{"compound": "HfSi₅N₈", "space_group": "I4̄, #82", "method": "PBEsol", "conduction-band effective mass [m_e]": 0.82}
{"compound": "TaNbO₅", "space_group": "Cm, #8", "system": "-0.75% (001) biaxial strain", "method": "PBE", "conduction-band effective mass [m_e]": 0.79}
{"compound": "3C-silicon carbide", "system": "uniaxial strain ∥ [110]: +1.5%, transverse dimensions constant", "method": "WC", "remark": "doubtful: the result may have an error that comes from the set-up or the analysis", "conduction-band effective mass [m_e]": 0.30, "lab value": "unstrained SiC (zincblende, F-43m): electron mass 0.31 m_e"}
{"compound": "SnGeO4", "space_group": "Pmn21", "method": "LAK", "conduction-band effective mass [m_e]": 0.21}